Computed values

Compound; Symmetry; Case; Method; Remark; Result
Nd₃Tb₃CrSbTe; P6̄, hexagonal; double counting: fixed, bands: r2scan, kelvin: 600; r²SCAN+DMFT at 600 K with a fixed double counting, paramagnetic; "4f levels left out; 4f moments left out"; "DMFT gap in the paramagnetic phase 0.0 eV; DMFT mass enhancement 1.24; DMFT electronic specific heat coefficient per formula unit 28.6 mJ/(mol K²); largest dynamically screened local magnetic moment along a single axis in the paramagnetic phase (DMFT) 1.13 μB; largest DMFT instantaneous on-site magnetic moment (z component) 2.50 μB"
FeNiSi; Pnma; j: 0.4, double counting: fixed, bands: r2scan, kelvin: 600; r²SCAN+DMFT at 600 K with J = 0.4 eV and a fixed double counting, paramagnetic; -; "DMFT gap in the paramagnetic phase 0.0 eV; DMFT mass enhancement 1.46"
Hf₂V₃Ga; P6₃/mmc, hexagonal; double counting: fixed, bands: pbesol, kelvin: 600; PBEsol+DMFT at 600 K with a fixed double counting, paramagnetic; -; "DMFT gap in the paramagnetic phase 0.0 eV; DMFT mass enhancement 1.30; DMFT electronic specific heat coefficient per formula unit 31.3 mJ/(mol K²); largest dynamically screened local magnetic moment along a single axis in the paramagnetic phase (DMFT) 0.43 μB; largest DMFT instantaneous on-site magnetic moment (z component) 1.95 μB"
Pd13Te3; Fd-3m; -; r²SCAN+DMFT at 600 K with a fixed double counting, paramagnetic; -; "DMFT gap in the paramagnetic phase 0.0 eV; DMFT mass enhancement 1.05; largest DMFT instantaneous on-site magnetic moment (z component) 0.65 μB; largest dynamically screened local magnetic moment along a single axis in the paramagnetic phase (DMFT) 0.03 μB"